DFT results

unsupported (111) nanosheet comprising 4 cationic layers of orthorhombic Pca21-ZrO2, 4 adsorbed H2O per face in a 46 Å² cell, negative face given 1 H⁺ taken from the positive face, polar direction c by r²SCAN+rVV10 (remark: not checked against measurements; some molecules are loosely bound and turn easily; sensitive to the arrangement of H; the k-mesh can miss a band edge) => ionization energy at the positive polar face 6.34 eV, IP (P⁻ surface) 5.54 eV, EA of the positively polarized surface 1.83 eV, electron affinity χ of the negatively poled surface 1.03 eV, calculated VBM–CBM gap (counting any surface states) 4.51 eV
amorphous SiO2 with 4.1 OH per nm², loss peak (mostly the O-H stretch of hydrogen-bonded OH bonded to Si) in the infrared difference spectrum (after less before, reacting groups only, field normal to the surface, 20 cm-1 line width) of the step O-H* + O-SiCl3* → (O)2SiCl2* + HCl (earlier: SiCl4 binds at O-H and loses Cl as HCl), 1.5 nm² cell by r²SCAN+rVV10 (remark: such values missed their lab check in r2SCAN+rVV10; one small patch, and a learned potential made the glass; the product may have lower forms) => harmonic normal-mode frequency 3745 cm^-1
amorphous InGaZnO4, H atom (of a hydroxyl; nearest O at 0.988 and 1.87 Å; its O has Ga at 1.90 Å (which has 4 O), In at 2.25 Å (6 O)) at interstitial H (charge -1; as a hydroxyl; nearest metals Ga at 2.4 Å, In at 2.6 Å, Ga at 2.7 Å, Zn at 2.8 Å and In at 3.3 Å) by DFT (r2SCAN) (remark: such values missed their lab check, which had only other elements; a learned potential made the glass; it may ionize in a larger cell; metals trap two of the electrons, and in HSE06 such forms are almost never as stable as charge +1) => C_Q (e²qQ/h) of ²H 0.230 MHz, η (EFG) 0.08
gaseous SF5Cl, name: chloropentafluorosulfur by CCSD(T)//ωB97X-D3(BJ) => ionization energy (adiabatic) 11.91 eV, EA (adiabatic) 2.41 eV
a shorted capacitor of polar (Pca21) HfO2 (001) between Au(111) electrodes, 8 cation planes thick, fcc Au strained to fit the film, abrupt single-domain model, polarization counted from cubic fluorite by TASK on r²SCAN+rVV10 geometries (remark: not checked against measurements; an electrode reconstructed) => out-of-plane E-field in the film (negative if depolarizing) 0.1 MV/cm
Al–ligand bond scission in Al(N(CH3)2)F* yielding AlF* and N(CH3)2* on the Al/Rh-terminated (110) surface of RhAl by r²SCAN+rVV10//rev-vdW-DF2 (remark: this method puts whole depositions too far uphill) => reaction energy with each species adsorbed separately 0.38 eV
WO3 (amorphous, OH: 4.1 nm⁻², W native oxide model) vs SiO2 (amorphous, OH: 4.1 nm⁻²), initial uptake of dimethylbis(methylcyclopentadienyl)hafnium with no inhibitor, 10 Pa precursor partial pressure by transition-state theory on optB88-vdW//r²SCAN+rVV10 (no better than guessing on published processes) (remark: r2SCAN+rVV10 missed its lab check on sticking probabilities; first steps on ideal surfaces, not a film's selectivity; one patch of a glass that a learned potential made; the slab has a lower form; this approach missed its lab check on selectivity) => log₁₀ of the uptake selectivity ratio, oxidized W over SiO2, at 150 °C 0.0, log₁₀ of the uptake selectivity ratio, oxidized W over SiO2, at 250 °C 0.1, log₁₀ of the uptake selectivity ratio, oxidized W over SiO2, at 350 °C 0.4
atomic O adsorbed on bare β-Si3N4(10-10), θ = 0.76 nm⁻² by r²SCAN+rVV10 (remark: a bond of the surface opens) => net atoms-in-molecules (Bader) charge on the adsorbate -1.63 e, VL shift upon adsorption -0.35 eV, absolute value of the Hirshfeld magnetic moment on the adsorbate 0.00 μB
SiH3OC(CH3)(CHC(CH3)(O))* → SiH2OC(CH3)(CHC(CH3)(O))* + H* on the Ru/Si-terminated (110) surface of CsCl-type RuSi by harmonic transition-state theory on RPBE//rev-vdW-DF2 (remark: it probably has a faster way to split) => 300 °C reverse rate constant per site at unit coverages, log10(k/s⁻¹) 10.2, log10 of the reactive sticking probability at 300 °C -6.8
an isolated pair of neutral V and Se atoms, lowest electronic state found, the interaction energy over the bare nuclei's repulsion by scalar-relativistic r²SCAN (remark: not checked against measurements) => screening function Φ(R = 0.25 Å) 0.186, screening function Φ(R = 0.3 Å) 0.145, screening function Φ(R = 0.35 Å) 0.117, screening function Φ(R = 0.4 Å) 0.0928, screening function Φ(R = 0.45 Å) 0.0726, screening function Φ(R = 0.5 Å) 0.0578
isolated neutral Mo–La diatomic system, lowest electronic state found, relative to the separated-atom limit by scalar-relativistic LDA (remark: not checked against measurements) => pair interaction energy at an interatomic distance of 0.8 Å 631.1 eV, pair interaction energy at an interatomic distance of 0.9 Å 397.0 eV, pair interaction energy at an interatomic distance of 1 Å 251.4 eV, pair interaction energy at an interatomic distance of 1.1 Å 157.5 eV, pair interaction energy at an interatomic distance of 1.2 Å 98.68 eV, pair interaction energy at an interatomic distance of 1.3 Å 60.76 eV
LuNi2Si2 in I4/mmm, r2SCAN structure by HSE06 + Boltzmann transport with a constant relaxation time (remark: the same calculation in r2SCAN missed its lab check on Hall coefficients for a constant mean free path) => ordinary low-field Hall coefficient R_H for B ∥ a at 295 K (negative for electrons) 1.08 ×10⁻¹⁰ m³/C, low-field ordinary R_H (295 K, H ∥ c) -1.05 ×10⁻¹⁰ m³/C, direction-averaged ordinary low-field Hall coefficient R_H at 295 K (negative for electrons) 0.370 ×10⁻¹⁰ m³/C
gaseous RuMeF2⁻, triplet, anion of: difluoro(methyl)ruthenium by ωB97X-D3(BJ) => zero-point vibrational energy 1.042 eV, lowest normal-mode frequency (harmonic) 142 cm^-1, maximum harmonic wavenumber ν̃_max 3099 cm^-1
amorphous ternary oxide containing indium and zinc in a mole ratio of 2 to 1, H atom (neighbours Zn at 1.72 Å (which has 4 O), In at 2.30 Å (6 O); nearest O at 2.40 and 2.52 Å) with the most spin in its sphere at interstitial H (charge 0; as H on metal; nearest metals Zn at 1.7 Å, In at 2.3 Å, Zn at 2.4 Å, Zn at 2.6 Å and In at 3.2 Å) by DFT (r2SCAN) (remark: a learned potential made the glass; the structure isn't a minimum in HSE06; this form is never the stable one in HSE06) => l = 0 component of the spin population in the atom's PAW augmentation sphere 0.208 electrons
cleavage of the Si–O bond in the Ga silicate model cluster Si(OH)3-OGa(OH)2(H2O) by aqueous HF, 3 extra explicit H2O, [etchant] = 1 M, associative pathway by LC-ωPBE-D3(BJ)/SMD//B3LYP-D4 (remark: this method missed its lab check; the change with temperature is unreliable; the metal has fewer neighbors than in many solids, so may react far more easily than its film; the metal may hold too few waters; forms with a further bridge, which can be much lower, were left out) => log10 of the per-bond transition state theory rate in s⁻¹ at 80 °C in 1 M etchant 4.8
surface reaction H2O(ads) + O(ads) → 2 OH(ads) on Mo(321) by rev-vdW-DF2 (remark: this method missed its lab check; no saddle, as the path falls straight to the products; the top lies below the separated reactants or products) => forward barrier on the proposed reaction coordinate, measured from the reactants adsorbed apart from each other -0.05 eV
CCHCHCC(C)O* dissociation into CHCHCC(C)O* and C* on Ir(211) by rev-vdW-DF2 => C–C separation in the transition state of the bond undergoing scission 2.12 Å, rigid-slab imaginary frequency at the first-order saddle point, given as a positive number 262 cm^-1, Bader charge on the adsorbate in the transition state (net) -1.10 e, ΔZPE‡ (forward) -0.08 eV
the reaction RuCl2(CO)3* → RuCl2(CO)2* + CO* on Al-terminated RuAl(100) by rev-vdW-DF2 (remark: this method puts whole depositions too far uphill) => reaction energy with each species adsorbed separately -0.17 eV
RuO(Me-amd) adsorbed on Ru(10-15), Me-amd: N,N'-dimethylacetamidinate by rev-vdW-DF2 => net QTAIM charge on the adsorbate -1.05 e, ΔΦ upon adsorption (1 adsorbate per 1.35 nm²) -0.65 eV, wavenumber of the stiffest harmonic adsorbate mode 3025 cm^-1
the reaction OH* → H* + O* on Si-terminated hexagonal MoSi2(10-11) by r²SCAN+rVV10//rev-vdW-DF2 (remark: the same calculation in rev-vdW-DF2 missed its lab check) => activation barrier relative to the adsorbed reactant 1.02 eV
the gas-phase ion-pair formation e⁻ + HfMe → Hf⁺ + CH3⁻ + e⁻ by PBE0-D3(BJ)//ωB97X-D3(BJ) (remark: not checked against measurements; an atom's spin-orbit lowering may be too small) => thermodynamic threshold (T = 0 K) 9.61 eV
elementary step *SiH2OC(CH3)(CHC(CH3)(O)) → *SiHOC(CH3)(CHC(CH3)(O)) + *H on the Si termination of IrSi(011) (cell axes b < a < c) by harmonic transition-state theory on RPBE//rev-vdW-DF2 => log10 of the forward rate constant in s⁻¹ at 200 °C 11.9, log10 of the forward rate constant in s⁻¹ at 300 °C 12.1, log10 of the forward rate constant in s⁻¹ at 400 °C 12.3, 300 °C reverse rate constant per site at unit coverages, log10(k/s⁻¹) 10.1
gas-phase reaction TaH(NMe2)4 → Ta(NMe2)3 + HNMe2 by CCSD(T)//PBE0-D3(BJ) (remark: not checked against measurements) => enthalpy of reaction at 298 K 228.6 kJ mol⁻¹
decomposition of surface-bound Al(CH3)3F to surface-bound Al(CH3)2F and CH3 on aluminum-terminated Al3Ta(110) by RPBE//rev-vdW-DF2 => activation barrier relative to the adsorbed reactant 0.28 eV
Y-doped layered hexagonal Al0.75Sc0.25N (16.7% of cation sites, layers held flat), ε_xx = ε_yy = -1% referred to the wurtzite phase's (0001) plane, one SQS realization, Al28Sc12Y8N48 by HSE06 on r²SCAN+rVV10 geometries (remark: not checked against measurements) => energy relative to the wurtzite film 292.4 meV per formula unit
Al7BN8 in No. 8, magnesium substituting for boron (Mg_B), chemically ordered alloy by DD-RSH-CAM => shortest Mg–N bond length, q = 0 2.02 Å, magnesium displacement from the lattice site in the 0 charge state 0.24 Å, shortest Mg–N bond length, q = -1 2.06 Å, magnesium displacement from the lattice site in the -1 charge state 0.10 Å
O vacancy with 2 added H atoms near the amorphous HfO2/amorphous In2O3 interface, a-HfO2 side of interface 1, d = 5.4 Å by hybrid DFT (HSE06) (remark: one site in one model; a metastable level; this method missed its lab check) => ε(+1/0) − E_VBM, a-In2O3 1.39 eV
amorphous indium gallium zinc oxide with an atomic ratio of In:Ga:Zn = 2:3:1, In atom (with a share of the trapped electrons; neighbours O at 2.10, 2.14, 2.25 and 2.41 Å; nearest metal Ga at 2.60 Å; 4.86 Å from the defect) at interstitial H (charge -1; as a hydroxyl; nearest metals Ga at 2.5 Å, In at 2.5 Å, Ga at 2.6 Å, Ga at 3.0 Å and Ga at 3.0 Å) by HSE06 on r²SCAN geometries (remark: such values missed their lab check, which had only other elements; a learned potential made the glass; it may ionize in a larger cell; metals trap two of the electrons, and in HSE06 such forms are almost never as stable as charge +1) => ¹¹⁵In C_Q -348 MHz, η (EFG) 0.06
H_i in a-In-Ga-Zn-O (In:Ga:Zn = 1:3:2), N = 168 atoms, sample 6 by r²SCAN + transition-state theory (remark: a learned potential made the glass; not checked against measurements) => kinetic isotope effect for diffusion, D_H/D_D, at 100 °C 2.3, kinetic isotope effect for diffusion, D_H/D_D, at 200 °C 1.8, kinetic isotope effect for diffusion, D_H/D_D, at 300 °C 1.6, kinetic isotope effect for diffusion, D_H/D_D, at 400 °C 1.5
the gas-phase protolysis TiCl4 + HCOOH → Ti(HCOO)Cl3 + HCl by ωB97X-D3(BJ) => newly formed Ti–O bond distance in product 1 2.00 Å, Ti-O Mayer BO (bond formed, product 1) 1.17, charge on Ti in the first product from Hirshfeld population analysis 0.47 e, r(H–Cl) for the bond formed in the second product 1.28 Å, H-Cl Mayer BO (bond formed, product 2) 0.99
Al9Ir2 in No. 14, r2SCAN-optimized geometry with lattice parameters a < b < c by LAK => product of bulk resistivity and electron mean free path ρ_0λ (constant λ, conductivity averaged over directions) 29.9 ×10⁻¹⁶ Ω m²
Bi2Pt in No. 157, after r2SCAN structural relaxation by r²SCAN + Boltzmann transport with a constant mean free path (remark: this method missed its lab check; without dispersion, so weakly bound layers or chains may lie too far apart) => ordinary low-field Hall coefficient R_H for B ∥ a at 295 K (negative for electrons) 7.46 ×10⁻¹⁰ m³/C, low-field ordinary R_H (295 K, H ∥ c) 9.29 ×10⁻¹⁰ m³/C, direction-averaged ordinary low-field Hall coefficient R_H at 295 K (negative for electrons) 8.07 ×10⁻¹⁰ m³/C